First-principles data

Q: What does LAK on r2SCAN geometries give for an O atom (bonded to 1 In and 2 Ga at 1.84 to 2.11 Å) in amorphous oxide with a metal composition of In:Ga:Zn = 3:2:1 (defect-free, quenched sample 3) (remark: such values missed their lab check; a learned potential made the glass)?
A: The ¹⁷O quadrupole coupling constant (C_Q) is 4.71 MHz.

Q: What does r2SCAN+rVV10 give for an F atom (bonded to 2 In of the surface) of reacted F2 (split into 2 × F (on In)) on bare (111) slab of bixbyite-phase In2O3 (coverage 0.56 per nm²) (remark: other products may be lower)?
A: The shortest F–In_surf bond distance is 2.12 angstrom, the d_max(F–In_surf) is 2.38 angstrom and the Δz above the uppermost heavy atom of the adsorbate-free surface is 0.3 angstrom.

Q: What does r2SCAN-D4/SMD//B3LYP-D4 give for the aqueous oxidation of the Si-Ge bond of SiH3-GeH3 (a cluster model of SiGe) by H2SO5 (3 further explicit waters, etchant at 1 mol/L, its parts already together, one-step oxidation) (remark: this method missed its lab check; another saddle is lower in this method; ωB97M-V's barriers for Ge and SiGe are far above those from measured etch rates)?
A: The effective activation Gibbs energy at 25 °C (maximum rise above the lowest preceding minimum, reactants included) is 90.5 kJ/mol and the lg(k/s⁻¹) per bond from Eyring theory at 25 °C and c(preassociated etchant) = 1 mol/L is -3.1.

Task: estimate the PBEsol ΔSCF on r2SCAN+rVV10 geometries result for a Ti atom (bonded to 4 F, and to N of the surface) of intact adsorbed TiF4 on clean (100)-oriented TiN surface (coverage 0.86 per nm²) (remark: not checked against measurements; less sure for a transition metal in a compound).
Answer: EB(Ti 2p3/2) + Φ(adsorbate-free surface) − EB(Ti 2p3/2 of Ti bonded to 4 F in gas-phase TiF4) -8.62 eV

Task: estimate the HSE06 result for interstitial hydrogen in amorphous indium tin oxide (In:Sn = 5:1) (remark: a learned potential made the glass; not checked against measurements; the RPA puts such levels lower in energy; some of its traps are shallow in r2SCAN, and may ionise in a larger cell).
Answer: σ of ε(+1/-1) over sites 0.29 eV and SD of the (+1/-1) CTL over sites, with any downhill hop taken in both charge states 0.29 eV

Q: What does PBEsol ΔSCF on r2SCAN geometries give for N on the P site paired with a P antisite on the In site in cubic indium monophosphide (F-43m, No. 216) (charge 0, atom: N with 3 In at 2.12 Å, part of the defect) (remark: such values missed their lab check; one k-point can split like atoms by about 0.3 eV)?
A: The N 1s core-level binding energy shift relative to substitutional N on the P site in charge state 0 is -1.19 eV.

Q: What does HSE06//r2SCAN+rVV10 give for a rearranged form of amorphous Si3N4 with F and NH, after replacing 5.2 N per nm² by 3 F each (1.16 nm² cell) (remark: a rebuilt layer, which a real surface needn't reach; one patch of a glass that a learned potential made)?
A: The shift of the vacuum level from the unmodified surface, relative to the potential deep in the slab is 1.08 eV.

Q: What does PBEsol (partly with r2SCAN force constants) + T-matrix and Boltzmann transport give for H on the O site in monoclinic zirconium(IV) oxide (threefold O site, charge -1, no free-carrier scattering, 1e20 defects/cm³) (remark: the same calculation in r2SCAN missed its lab check on dopants that give free carriers; the change in the bonds probably reaches beyond the atoms calculated; the host's anharmonic force constants fit less well than usual; rough, as an atom is too loosely held to be harmonic; sensitive to a small gap between the defect's levels)?
A: The mean phonon-defect scattering rate at 1.5 THz (mass perturbation only) is 0.016 ns⁻¹, the mean phonon-defect scattering rate at 2 THz (mass perturbation only) is 0.051 ns⁻¹, the mean phonon-defect scattering rate at 3 THz (mass perturbation only) is 0.30 ns⁻¹, the mean phonon-defect scattering rate at 4 THz (mass perturbation only) is 3.6 ns⁻¹, the mean phonon-defect scattering rate at 6 THz (mass perturbation only) is 11 ns⁻¹ and the mean phonon-defect scattering rate at 8 THz (mass perturbation only) is 25 ns⁻¹.

Task: estimate the PBEsol result for Mo randomly substituted for Si in moly disilicide (I4/mmm, No. 139) (3.2 per 100 lattice sites, or 5% of the Si sites, begun with parallel moments) (remark: relaxed without spin).
Answer: root mean square deviation (RMSD) of atomic positions from the lattice sites 0.09 angstrom and ε_max, largest principal strain against the volume-matched perfect crystal, in any cell, ±2 pp 0.6 %

Q: What does PBEsol ΔSCF on r2SCAN+rVV10 geometries give for a C atom (in C2H6ClSi; bonded to 3 H and Si; one of 2 alike) of reacted SiMe2Cl2 (split into C2H6ClSi (on Hf and O) and Cl (on Hf)) on bare monoclinic HfO2(-111) (coverage 0.76 per nm²) (remark: its lab check passed, but had no case like this; other products may be lower)?
A: The BE(C 1s) relative to E_vac of the surface prior to adsorption (single-line experimental calibration) is 289.80 eV.

Task: estimate the RPBE on rescaled PBEsol geometries result for the open [11-2] step on the (111) surface of nickel (Fm-3m, No. 225) (unreconstructed, one layer high, from the vicinal (465) surface with terraces 12.2 Å wide) (remark: such dipoles came out smaller than the few measured ones).
Answer: step dipole per period along the edge (positive values lower the work function) 0.293 D

Task: estimate the HSE06 result for B on the Al site paired with Li on the Al site in 2H-aluminium nitride (charge -1, spin 1/2, about C1 symmetry, nucleus: Al with 4 N at 1.88 to 1.93 Å, 4.31 Å from the atom with the most spin) (remark: the isotropic part lacks core polarization).
Answer: a_iso(²⁷Al) 8.93 MHz and b(²⁷Al) = (A∥ − A_iso)/2 2.71 MHz